formula; symmetry; functional; maximum local spin moment [μB]
rhombohedral Na₂B₂MnO₆; R3̄; PBE+U; 3.200
rhombohedral Cs₂LiMn₃F₁₂; R3̄m; PBE+U; 3.830